DFT results

| Compound | Space group | Case | Method | Remark | Result | lab value |
|---|---|---|---|---|---|---|
| Sc2AlN3 (scandium aluminum nitride) | I4/mmm | +2.4% isotropic strain within the (110) plane | PET-OMat-S+D3(BJ) (machine-learned potential) | - | energy relative to the unstrained cell 16.02 meV/atom; mean in-plane stress, positive in tension 9.637 GPa | - |
| sinoite (Si2N2O) | - | - | LDA | - | lowest optical phonon at the zone centre (negative if imaginary) 199.8 cm⁻¹ | - |
| SiSe2 | Ibam | +1.5% biaxial strain in the (100) plane | r²SCAN+D3(BJ) | - | theoretical band gap 2.02 eV | unstrained SiSe2 (phase not stated): band gap 2.4 eV |
| NaCuCl2 (sodium copper chloride) | R-3m | at the lattice parameters of NaCuBr2 | GGA-PBEsol | - | electron effective mass 0.34 electron masses | - |
| As1 B1 | - | sheet | HSE06@PBE | - | theoretical smallest direct gap 1.187 eV | - |
| BaPbZr2O6 (barium lead zirconium oxide) | Amm2 | - | GGA-PBEsol | without LO-TO splitting | highest zone-center phonon 718 cm⁻¹ | - |
| Ge1 Si1 | Pm | under uniaxial strain of -3% in the [001] direction, other dimensions fixed | GGA-PBEsol | - | lowest optical phonon at the zone centre (negative if imaginary) 56.75 cm⁻¹ | - |
| HgBa2CuO4 (mercury barium copper oxide) | P4/mmm | +3% isotropic strain within the (001) plane | LDA | doubtful | longest distance from O to its first shell of neighbours 1.958 Å | - |